Task: estimate the r²SCAN+rVV10 result for Gd-doped antipolar orthorhombic Pbca ZrO2 with 12.5% Gd on the cation sites and 3.12% charge-compensating O vacancies on the O sites (Zr28Gd4O62 SQS supercell, one configuration, matched to the polar phase's (111) plane at +2% biaxial strain, own lowest-energy orientation).
Answer: Gd effective coordination number 6.8, mean bond length at Gd sites 2.336 Å, Zr effective coordination number 6.5, mean bond length at Zr sites 2.152 Å, O effective coordination number 3.3 and mean bond length at O sites 2.165 Å